With PBE, we obtain for the tetragonal Na2HF (110) surface (P4/mmm) (9.4 Å film) a computed electronic band gap of 3.95 eV.